At the HSE06@PBE level, ordered AlP<sub>0.25</sub>As<sub>0.75</sub> [P-43m, no. 215] (-2% [001] uniaxial strain) shows a calculated E<sub>gap</sub> of 1.8 eV.